*SiCl(CH₃)₃ → *Si(CH₃)₃ + *Cl over Cu(111)
functional: harmonic transition-state theory on optB88-vdW//rev-vdW-DF2
remark: the same calculation in rev-vdW-DF2 missed its lab check on barriers
200 °C forward rate constant, log10(k/s⁻¹): 1.0
300 °C forward rate constant, log10(k/s⁻¹): 2.9
400 °C forward rate constant, log10(k/s⁻¹): 4.3
log10(k_rev/s⁻¹) at 300 °C, per site at unit coverages: 3.0
base-10 logarithm of the reactive sticking coefficient at 300 °C: -8.2

the reaction SiHCH3* → SiCH3* + H* on Si-terminated NiSi2(111)
functional: harmonic transition-state theory on RPBE//rev-vdW-DF2
200 °C forward rate constant, log10(k/s⁻¹): 9.6
300 °C forward rate constant, log10(k/s⁻¹): 10.2
400 °C forward rate constant, log10(k/s⁻¹): 10.6
log10(k_rev/s⁻¹) at 300 °C, per site at unit coverages: 9.0

*Ru(C₂H₅) → *Ru(C₂H₄) + *H over Ru(101̄1)
functional: harmonic transition-state theory on RPBE//rev-vdW-DF2
remark: the barrier may be too low, as DFT didn't follow the whole path
200 °C forward rate constant, log10(k/s⁻¹): 8.7
300 °C forward rate constant, log10(k/s⁻¹): 9.3
400 °C forward rate constant, log10(k/s⁻¹): 9.8
log10(k_rev/s⁻¹) at 300 °C, per site at unit coverages: 8.1

elementary step CH₃C(CH)O* + * → CH₃CO* + CH* on Ir(111)
functional: harmonic transition-state theory on r2SCAN+rVV10//rev-vdW-DF2
remark: the same calculation in rev-vdW-DF2 missed its lab check on barriers
200 °C forward rate constant, log10(k/s⁻¹): 6.8
300 °C forward rate constant, log10(k/s⁻¹): 7.8
400 °C forward rate constant, log10(k/s⁻¹): 8.5
log10(k_rev/s⁻¹) at 300 °C, per site at unit coverages: 1.8

the reaction cyclo[CCHCH2CHCHCHCHCH]* → cyclo[CCCH2CHCHCHCHCH]* + H* on Si-terminated IrSi(011) (axes b < a < c)
functional: harmonic transition-state theory on RPBE//rev-vdW-DF2
200 °C forward rate constant, log10(k/s⁻¹): 11.2
300 °C forward rate constant, log10(k/s⁻¹): 11.8
400 °C forward rate constant, log10(k/s⁻¹): 12.3
log10(k_rev/s⁻¹) at 300 °C, per site at unit coverages: 8.7

MoCl₅* + SiI₃* -> MoCl₄* + SiClI₃* on Si-terminated Mo₃Si (110)
functional: harmonic transition-state theory on RPBE//rev-vdW-DF2
log10 of the forward rate constant in s⁻¹ at 200 °C, per site at unit coverages: 1.5
log10 of the forward rate constant in s⁻¹ at 300 °C, per site at unit coverages: 3.5
log10 of the forward rate constant in s⁻¹ at 400 °C, per site at unit coverages: 4.8
log10(k_rev/s⁻¹) at 300 °C, per site at unit coverages: 3.6

the reaction Co(acac)2* → Co(acac)* + acac* on Al/Co-terminated CoAl(110) precovered with 5.0 CH3 per nm², 1.6 nm² cell, acac: acetylacetonate
functional: harmonic transition-state theory on r2SCAN+rVV10//rev-vdW-DF2
remark: the same calculation in rev-vdW-DF2 missed its lab check on clean surfaces' barriers; the energy of spin polarization is rev-vdW-DF2's; the layer rearranges into a higher form than its reference, and a lower one may exist; getting through the layer probably has a higher barrier; only an estimate, as no saddle converged; the slab's lower magnetic state isn't used; may be too fast, as any rise to the separated fragments isn't counted; may be off by tenths of an eV, from the treatment of spin; may be bound too weakly, as this method favours another spin
200 °C forward rate constant, log10(k/s⁻¹): 3.9
300 °C forward rate constant, log10(k/s⁻¹): 5.3
400 °C forward rate constant, log10(k/s⁻¹): 6.3

reaction Ta(N(CH3)2)4(NH)* → Ta(N(CH3)2)4* + NH* on N-terminated ε-TaN(10-11)
functional: harmonic transition-state theory on r2SCAN+rVV10//rev-vdW-DF2
remark: the same calculation in rev-vdW-DF2 missed its lab check on barriers; no saddle was found on the path
200 °C forward rate constant, log10(k/s⁻¹): 7.2
300 °C forward rate constant, log10(k/s⁻¹): 8.2
400 °C forward rate constant, log10(k/s⁻¹): 9.0
log10(k_rev/s⁻¹) at 300 °C, per site at unit coverages: 6.2